First-principles data

Compound; Symmetry; measured; Method; Remark; E_f [eV per atom]
SnCdSeTe; P63mc; -; rev-vdW-DF2; -; -0.3
FeVO4; C2/m, no. 12; FeVO4 (P-1): formation enthalpy = -277.72 kcal/mol (298 K); HSE06; "not the ground state; doubtful: it includes the strain energy of another functional's geometry"; -2.1
Ni4InSn2Sb; I4/mmm; -; LDA; -; 0.1
Lu3Ru2Pt; P4/mmm; -; PBEsol; -; -0.7
PdPt7Sn; Imm2, no. 44; -; MACE-MPA-0 (machine-learned potential); -; -0.2
FePd5; P4/mmm, no. 123; -; RPA@PBEsol; doubtful: it includes the strain energy of another functional's geometry; -0.1
CrTi2SiC4; P3m1, no. 156; -; MS1; doubtful: it includes the strain energy of another functional's geometry; 0.0
Zn6NPBi2; Fm-3m, no. 225; -; HSE06; doubtful: it includes the strain energy of another functional's geometry; 0.2
Pb2HgZn2Se5; R3m, no. 160; -; PBEsol; -; -0.4
Ce2CoRuSi2; P-4m2, no. 115; -; mBEEF; doubtful: it includes the strain energy of another functional's geometry; -0.7
Ni2AuAgSn4; P2/m; -; r²SCAN+rVV10; -; -0.2
BaLa5Te8; I-4, no. 82; -; r²SCAN+D4; -; -1.9
Mg2SnGeS6; R3; -; r²SCAN+D3(BJ); -; -0.9
Pb2Mg3SnS6; P3m1, no. 156; -; PBEsol; -; -0.9
Ni7Li3; C2/m, no. 12; -; LDA; doubtful: it includes the strain energy of another functional's geometry; 0.1
InScN2; Pmc2_1, no. 26; -; PET-OMAD-S (machine-learned potential); -; -0.9
In2B2N3As; Imm2, no. 44; -; PBEsol; -; 0.1
Mn2SeTe; Pmmn; -; PBEsol; not the ground state; -0.1
PbCd4S3Se2; I4mm, no. 107; -; WC; doubtful: it includes the strain energy of another functional's geometry; -0.5
K2Mg2SbBi; I-4m2, no. 119; -; HSE06; -; -0.6
Sc2BiSbS6; Cm, no. 8; -; HSE06+D3(BJ); doubtful: it includes the strain energy of another functional's geometry; -1.3
Co2GaGe; Fm-3m, no. 225; -; PBEsol; -; -0.2
BaMg2P2O8; P-3, no. 147; -; HSE06; -; -2.9
MgInF5; Immm, no. 71; -; RPA@r²SCAN; -; -3.1
TiIrO4; Pmmm; -; PBEsol; -; -2.0
CoNi3Ge2; P3m1; -; optPBE-vdW; doubtful: it includes the strain energy of another functional's geometry; -0.2
SrCuO2; Cmmm, no. 65; -; HSE06; doubtful: it includes the strain energy of another functional's geometry; -1.6
Cd2Al2Te4Se; P-3m1; -; vdW-DF-cx; -; -0.4
CH3SiNO; Pnma; -; r²SCAN+D3(BJ); -; -0.4
Bi2SbGaS6; R3m, no. 160; -; r²SCAN+D3(BJ); -; -0.5
InAs; Cmcm; InAs (F-43m): formation enthalpy = -0.304 eV/atom (298 K); r2SCAN; -; -0.1
Ti4Ir3; R-3, no. 148; -; PET-OMat-S (machine-learned potential); -; -0.8